Computed values

We ran r2SCAN+rVV10 on WZrO₄ [P1̄] and found that its bulk modulus is 213 GPa.